{"formula": "MoGeSi(110) surface", "sg": "I4mm, tetragonal", "case": "slab thickness = 11.5 Å", "xc": "PW91", "density of electronic states g(E) within roughly 0.2 eV on either side of the Fermi level [states/eV per atom]": 0.536}
{"formula": "antimony(III) selenide", "sg": "Pnma, orthorhombic", "case": "freestanding sheet, layer count 2", "xc": "HSEsol", "computed electronic band gap [eV]": 1.19, "experiment": "bulk Sb2Se3 (orthorhombic, Pnma): band gap = 1.2 eV"}
{"formula": "Hf3SeS5", "sg": "P31m, trigonal", "xc": "PBE+D3(BJ)", "formation enthalpy [eV per atom]": -1.64}
{"formula": "Bi5SbSe6", "sg": "P3m1, trigonal", "case": "Pb_Bi (site 3 of 5), on 1 of 15 sublattice sites", "xc": "PBE+D3(BJ)", "ΔE_sub [eV]": -0.28}
{"formula": "ordered Sc0.5Al0.5N(110) surface", "sg": "P4/mmm, tetragonal", "case": "slab thickness = 4.3 Å", "xc": "DFT-PBE", "IP [eV]": 3.54}
{"formula": "Pd5PtGeSi2", "sg": "P1, triclinic", "case": "V_Si^0 (next to 8 Pd and 1 Pt), 27-atom supercell", "xc": "DFT (r2SCAN)", "mean radial shift ⟨Δr⟩ of the defect's first neighbours (negative if inward) [angstrom]": 0.050, "largest displacement magnitude among host-lattice atoms [angstrom]": 0.195}
{"formula": "ordered Cu2Sb0.75As0.25", "sg": "P4mm, tetragonal", "xc": "DFT-PBEsol", "unit-cell parameter a [angstrom]": 3.914, "c-axis lattice parameter [angstrom]": 12.00}
{"formula": "AlBPN", "sg": "Pmc21", "xc": "DFT-PBEsol", "computed electronic band gap [eV]": 0.61}